Simulation summary

PdPt2Al2 (P4/mbm) | r2SCAN | energy width ΔE of the hyperbolic window: 0.00 eV | average interband ε₂ between 800 and 2500 nm: 29
Cs3LaSe6Y2 (C2/m) | r2SCAN+rVV10 | electron DOS effective mass: 1.2 m₀ | 300 K effective density of conduction-band states NC: 3.4e+19 cm^-3 | energy difference between the first and second conduction bands: 0.44 eV | effective mass (holes): 0.95 m₀ | hole DOS mass mdh: 1.7 m₀ | effective density of states in the valence band at 300 K: 5.5e+19 cm^-3